Crystal & Symmetry & Theory & Reflectivity (450 nm) [%] & Reflectivity (550 nm) [%] & Reflectivity (633 nm) [%] & Reflectivity (650 nm) [%] \\
\hline
TaAgAl & P2$_1$/m, monoclinic & r²SCAN & 49 & 55 & 52 & 51 \\
Sr2PtGa3 & Fmmm & r²SCAN & 51 & 65 & 64 & 63 \\
Cr$_3$B$_4$ & Immm, orthorhombic & r²SCAN & 47 & 55 & 56 & 56 \\
ScZrAu & Pnma, orthorhombic & r²SCAN & 47 & 47 & 50 & 52 \\
YScRh2 & Fm-3m & r²SCAN & 28 & 47 & 53 & 55 \\
Mg5AgIn2Ga2 & P4/mbm & r²SCAN & 75 & 82 & 82 & 82 \\
MnN & P6$_3$/mmc, hexagonal & r²SCAN & 41 & 43 & 45 & 45 \\
SrPdP & P213 & r²SCAN & 37 & 44 & 41 & 39 \\
LaIr$_3$Al$_2$ & P6/mmm, hexagonal & r²SCAN & 54 & 58 & 58 & 58 \\
Zr$_3$Pd$_2$Zn & P4mm, tetragonal & r²SCAN & 54 & 54 & 56 & 57 \\
SrPdCuAs$_2$ & P4/nmm, tetragonal & r²SCAN & 25 & 45 & 58 & 59 \\
melonite (NiTe$_2$) & - & r²SCAN+rVV10 & 57 & 71 & 70 & 69 \\
BaPt$_2$Al & Pmmn, orthorhombic & r²SCAN & 48 & 52 & 59 & 59 \\
NiCuZnGa & F$\bar{4}$3m, cubic & r²SCAN & 49 & 28 & 48 & 52 \\
La$_2$MgCo & P4/mmm, tetragonal & r²SCAN & 59 & 56 & 56 & 56 \\
Ba$_3$LaTe$_4$ & Cmmm, orthorhombic & r²SCAN+rVV10 & 25 & 17 & 13 & 13 \\
HfTi$_2$Ag & P4/mmm, tetragonal & r²SCAN & 53 & 60 & 64 & 65 \\
Li$_4$RhIn & P2$_1$/m, monoclinic & r²SCAN & 57 & 59 & 64 & 64 \\
NdRu2B2 & Fddd & r²SCAN & 49 & 52 & 53 & 53 \\
LaYBi & I4/mmm & r²SCAN+rVV10 & 40 & 43 & 47 & 48 \\
Cu$_3$Au$_8$Al$_2$ & Cmmm, orthorhombic & r²SCAN & 62 & 77 & 87 & 88 \\
LaRhPdGe2 & P4/nmm & r²SCAN & 39 & 41 & 54 & 56 \\
VW2B2 & P4/mbm & r²SCAN & 53 & 58 & 57 & 58 \\
CsNi$_2$F$_6$ & Fd$\bar{3}$m, cubic & r²SCAN+U & 4 & 3 & 1 & 1 \\